Simulation summary

MnAlSi (I4mm)
functional: LDA+SOC
calculated band gap: 0.41 eV

NiAg (Pm-3m)
functional: r2SCAN+SOC
calculated band gap: 0.00 eV

LaGaSe2 (P21), at 1 GPa
functional: optB88-vdW
calculated band gap: 0.71 eV

NaCN (Pnma)
functional: DFT-HSE06
calculated band gap: 7.57 eV

Ga3PAs2 (Imm2), on the lattice of In3PAs2
functional: DFT-HSE06
calculated band gap: 0.00 eV

Sn3Cd5Se8 (R-3m), +3% biaxial strain in the (0001) plane
functional: optPBE-vdW
calculated band gap: 0.00 eV

ZnPb2O2Br2 (C2/m)
functional: DFT-HSE06
calculated band gap: 3.20 eV

CuPN2 (I-42d)
functional: evGW@r2SCAN
calculated band gap: 3.18 eV

MoN (Pnma)
functional: DFT-PBEsol
calculated band gap: 0.00 eV
expt.: MoN (hexagonal, ordered, P63mc): band gap 0 eV (a metal, no gap)

ZnNiY2Si2 (Pmm2), at 5 GPa
functional: DFT-r2SCAN
calculated band gap: 0.00 eV

NiPdIn2 (P4/mmm)
functional: HSEsol
calculated band gap: 0.00 eV

Al2RuCo2 (C2/m)
functional: PBEsol+SOC
calculated band gap: 0.00 eV